Calculated properties

r2SCAN+rVV10 predicts that the 8-formula-unit SrTiO3 perovskite supercell with 2 Pb substituted for Sr (one special quasirandom structure, stress-free) (remark: not checked against measurements) has an energy relative to 0.75 perovskite SrTiO3 + 0.25 perovskite PbTiO3 of 17.5 meV per formula unit.